Calculated properties

| Compound | Space group | Method | vib. free energy (50 K) [meV atom⁻¹] | vib. free energy (100 K) [meV atom⁻¹] | vib. free energy (200 K) [meV atom⁻¹] | vib. free energy (298 K) [meV atom⁻¹] | vib. free energy (600 K) [meV atom⁻¹] | vib. free energy (1000 K) [meV atom⁻¹] |
|---|---|---|---|---|---|---|---|---|
| Ca₅N₂S₂ | C2/m, monoclinic | r2SCAN | 44 | 42 | 29 | 7 | -102 | -304 |
| calcium tantalum oxide Ca₂Ta₂O₇ | Fd3̄m, cubic | r2SCAN | 63 | 61 | 51 | 33 | -59 | -236 |
| silver manganese fluoride AgMnF₄ | P2₁/c, monoclinic | r²SCAN+U | 45 | 41 | 25 | -1 | -121 | -337 |
| F₆MgSb | R3̄, rhombohedral | r2SCAN | 47 | 44 | 30 | 6 | -105 | -310 |
| Ba3Mg2Cu2P4 | P-3m1 | r2SCAN | 32 | 28 | 8 | -22 | -157 | -394 |
| Fe6Ga5 | C2/m | r2SCAN | 33 | 30 | 13 | -15 | -143 | -372 |
| Al₄GeO₈ | C2/m, monoclinic | r2SCAN | 91 | 90 | 86 | 77 | 18 | -114 |
| gold tin phosphide Au₄SnP₁₀ | R3m, rhombohedral | r2SCAN | 44 | 39 | 22 | -5 | -128 | -349 |